Computed values

Calculations on ZnAuInO4 (R3m) with DFT (PBE) (remark: doubtful: it includes the strain energy of another functional's geometry) yield an energy of formation of -0.77 eV per atom.
With SevenNet-0 (machine-learned potential), we obtain for HfMo3N4 (P-3m1) an elastic constant C44 of 108.5 GPa, a Poisson's ratio (Hill average) of 0.349, a longitudinal speed of sound in a polycrystal of 7.081 km/s, a transverse speed of sound in a polycrystal of 3.413 km/s and an elastic Debye temperature of 520.3 K.
With DFT (PBEsol), we obtain for InBiS2 (P-6m2) (at 6 GPa) a change in volume of -14.67 %.
Calculations on a nanosheet of Sb2Se2Te (under an in-plane biaxial strain of +3%) with LAK (remark: doubtful) yield an ionization potential of 5.94 eV.